1. ordered Hf0.75Zr0.25O2 (I-42m), +2% uniaxial strain along [001]: GGA-PBEsol conduction-band effective mass 0.87 m_e
2. Ga2AlB3N6 (Amm2): LDA conduction-band effective mass 0.71 m_e
3. Ag2LiScCl6 (Fm-3m), at 3 GPa: GGA-PBE conduction-band effective mass 0.35 m_e
4. ordered ZrS0.5Se1.5, 2D sheet: GGA-PBE conduction-band effective mass 0.32 m_e